NaTh2S3 (R-3m) by DFT-r2SCAN => bulk modulus K 64 GPa
SrCa3Hf4O12 (Pm) by DFT-HSE06 => calculated smallest direct gap 6.07 eV
Li3Mg2NbO6 (Fddd), neutral O vacancy, O-rich by DFT-HSE06 => formation energy E$_f$ 6.61 eV
manganese beryllium phosphide (MnBe$_2$P$_2$) (P$\bar{3}$m1) by DFT-r2SCAN => density 3.21 g/cm³, energy relative to competing phases 4 meV per atom, cohesive energy per atom 3.92 eV atom⁻¹
niobium oxide (Nb$_6$O) (C2/m), (001) slab by DFT-r2SCAN => surface energy 2.12 J m-2
HgAl$_2$SnSe$_2$S$_4$ (001) (P$\bar{4}$) by r2SCAN+rVV10 => ionization potential (IP) 6.48 eV
GaSbO4 (Pnc2) by r2SCAN+rVV10 => formation energy from the elements -1.85 eV atom⁻¹
Ge$_2$TeBr$_2$ (R$\bar{3}$m) by rev-vdW-DF2 => formation energy from the elements -0.36 eV atom⁻¹
orthorhombic perovskite strontium hafnate (Pnma) by r2SCAN0 => magnetic moment 0.00 μ_B/atom
lead magnesium oxide (PbMgO$_3$) (R$\bar{3}$) by DFT-r2SCAN => bulk modulus K 138 GPa
wurtzite zinc telluride (10$\bar{1}$0) (P6$_3$mc) by r2SCAN+rVV10 => surface energy 0.40 J m-2; vs experiment: ZnTe (F-43m): surface energy 0.56 J/m² ((110) face, fracture energy, fracture experiments)
barium mercury selenide (BaHgSe$_2$) (Pmc2$_1$), (010) slab by the study of adsorption in HSE06 (starting from r2SCAN+rVV10's structures) => O adsorption energy (HSE06) 1.48 eV, S adsorption energy (HSE06) 0.59 eV, oxygen adsorption energy minus sulfur adsorption energy with the HSE06 hybrid functional 0.89 eV